We ran optB88-vdW on anti-CdCl2-type Cs<sub>2</sub>O(11-20) surface (10.3 Å film) (remark: doubtful: it includes the strain energy of another functional's geometry) and found that its surface formation energy is 0.37 J/m2.
When the (100) surface of WMoSi4 [C2/m] (3.9 Å film) is calculated with SevenNet-0 (machine-learned potential), the surface formation energy is 1.55 J/m2.
When SnSiO<sub>4</sub>(1 0 0) surface [#31] (7.5 Å film) is calculated with PBE, the surface formation energy is 1.34 J/m2.
When HfGeO<sub>4</sub>(1 0 0) surface [#65] (16.5 Å film) is calculated with PW91 (remark: doubtful: it includes the strain energy of another functional's geometry), the surface formation energy is 0.86 J/m2.
When Na<sub>4</sub>H<sub>3</sub>F(1 1 0) surface [#123] (12.0 Å film) is calculated with MACE-MPA-0 (machine-learned potential), the surface formation energy is 0.28 J/m2.
We ran PBE on the (100) surface of MnAs [Pnma] (10.8 Å film) (remark: doubtful: it includes the strain energy of another functional's geometry) and found that its surface formation energy is 1.32 J/m2.
When a (1 1 1)-oriented surface of purple plague (Al<sub>2</sub>Au) (10.4 Å film) is calculated with WC (remark: doubtful: it includes the strain energy of another functional's geometry), the surface formation energy is 1.22 J/m2.
We ran MEAM (force field) on CoMn(1 1 0) surface [#221] (6.0 Å film) and found that its surface formation energy is 1.81 J/m2.